{"formula": "Hf-Fe-Ni compound Hf6FeNi", "sg": "#139", "case": "(100)-oriented surface, t_film = 6.7 Å", "xc": "DFT (PBEsol)", "electronic DOS in a window of about ±0.2 eV centered on the Fermi energy [states/eV per atom]": 1.118}
{"formula": "In2AlGa2P4As", "sg": "#8", "xc": "DFT (PBEsol)", "orientationally averaged effective hole mass (harmonic average) [m_e]": 0.330, "E_mix (ref. In2Al3P4As and In2Ga3P4As, both Imm2) [meV/atom]": -0.994}
{"formula": "VIrAl2", "sg": "Fm-3m", "case": "Pd substituting for Ir, 1 in 8", "xc": "DFT (PBEsol)", "electronic DOS in a window of about ±0.4 eV centered on the Fermi energy [states/eV per atom]": 0.561, "spin polarisation near the Fermi level [%]": 62.99, "cell spin magnetic moment [μB]": 21.32, "largest local magnetic moment (spin contribution) [μB]": 2.046}
{"formula": "NaCl-type GaN", "case": "Li dopant on a Ga site, sublattice concentration 1/27", "xc": "r2SCAN meta-GGA", "a [angstrom]": 4.217, "mean dopant–neighbour distance over the 6 closest atoms [angstrom]": 2.198, "ΔV_atom/V_atom [%]": -0.012}
{"formula": "Nb-Co-Al compound NbCoAl", "sg": "#107", "case": "W dopant on a Nb site, sublattice concentration 1/9", "xc": "DFT (PBEsol)", "electronic DOS in a window of about ±0.4 eV centered on the Fermi energy [states/eV per atom]": 0.807, "spin polarisation near the Fermi level [%]": -0.34, "cell spin magnetic moment [μB]": 0.240, "largest local magnetic moment (spin contribution) [μB]": 0.030}
{"formula": "Mg-Ta-Pd compound Mg3TaPd4", "sg": "#123", "case": "Hf dopant on a Ta site, sublattice concentration 1/4", "xc": "r2SCAN meta-GGA", "electronic DOS in a window of about ±0.4 eV centered on the Fermi energy [states/eV per atom]": 0.418}
{"formula": "TiTa2NbO8 (titanium tantalum niobium oxide)", "sg": "#25", "xc": "DFT (PBEsol)", "electronic DOS in a window of about ±0.4 eV centered on the Fermi energy [states/eV per atom]": 0.246}
{"formula": "Ti2MnIn", "sg": "P4/mmm", "xc": "WC", "electronic DOS in a window of about ±0.2 eV centered on the Fermi energy [states/eV per atom]": 0.481, "average band velocity magnitude at EF [10⁵ m/s]": 2.421}
{"formula": "Sc6C2PSe3", "sg": "P-1", "case": "neutral C vacancy, 36-atom cell, from the pure elements", "xc": "HSE06 hybrid DFT", "remark": "doubtful: it includes the strain energy of another functional's geometry", "energy of formation [eV]": 2.0}
{"formula": "Cu4Si", "sg": "I4/m", "xc": "r2SCAN meta-GGA", "electronic DOS in a window of about ±0.2 eV centered on the Fermi energy [states/eV per atom]": 0.251}
{"formula": "Ba2Ca2Cd2AsPBi2", "sg": "#8", "xc": "PBEsol+D3(BJ)", "remark": "doubtful: it includes the strain energy of another functional's geometry", "formation energy per atom [eV/atom]": -0.9}
{"formula": "Cs2ZnSnSe4 (cesium zinc tin selenide)", "sg": "#121", "xc": "r²SCAN+D3(BJ)+SOC", "mean atomic volume [A^3/atom]": 32}
{"formula": "In3Ga2P4Sb", "sg": "R3m", "xc": "DFT (PBEsol)", "formation energy per atom [eV/atom]": -0.2}
{"formula": "Nb-W-Mo compound Nb3WMo2", "sg": "#65", "case": "(100)-oriented surface, t_film = 4.5 Å", "xc": "r²SCAN+SOC", "remark": "doubtful: it includes the strain energy of another functional's geometry", "surface energy per unit area [J/m^2]": 2.8}
{"formula": "Hf-Nb-In compound Hf5NbIn2", "sg": "#139", "case": "(100)-oriented surface, t_film = 6.5 Å", "xc": "HSE06 hybrid DFT", "WF [eV]": 4.0}
{"formula": "Co-Ni-Ag-Al compound CoNi2AgAl4", "sg": "#123", "case": "neutral Ni-on-Ag antisite defect, 32 atoms per supercell", "xc": "r2SCAN meta-GGA", "remark": "doubtful", "cell spin magnetic moment [μB]": 5.289}
{"formula": "Co2Ge3O8", "sg": "#12", "case": "(100)-oriented surface, t_film = 9.5 Å", "xc": "r²SCAN+rVV10", "largest local magnetic moment (spin contribution) [μB]": 2.602}
{"formula": "Ag2AlTe3", "sg": "Cc", "case": "neutral Al vacancy, 36-atom cell", "xc": "AM05", "electronic DOS in a window of about ±0.4 eV centered on the Fermi energy [states/eV per atom]": 0.542}
{"formula": "AcAt3", "case": "slab model of the (0001) surface, around 12 angstroms thick, outermost astatine swapped out for iodine", "xc": "sX-LDA", "calculated E_gap [eV]": 3.0}
{"formula": "anti-CdI2-type Ti2O", "xc": "rev-vdW-DF2", "electronic DOS in a window of about ±0.4 eV centered on the Fermi energy [states/eV per atom]": 0.421}
{"formula": "CuTi2Sb3", "sg": "P-4m2", "case": "As substituting for Sb (5-fold site), 1 in 12", "xc": "DFT (PBEsol)", "ΔE_sub [eV]": -0.3}
{"formula": "Ba2CdP2 (barium cadmium phosphide)", "sg": "#36", "case": "(100)-oriented surface, t_film = 8.9 Å", "xc": "HSE06 hybrid DFT", "conduction band minimum below the vacuum level [eV]": 2.4}
{"formula": "Ti-Pd compound TiPd7", "sg": "#139", "xc": "vdW-DF3-opt2", "electronic DOS in a window of about ±0.2 eV centered on the Fermi energy [states/eV per atom]": 0.891}
{"formula": "Ti2ZrMoC4 (titanium zirconium molybdenum carbide)", "sg": "#160", "case": "(11-20)-oriented surface, t_film = 7.8 Å", "xc": "r2SCAN meta-GGA", "WF [eV]": 3.6}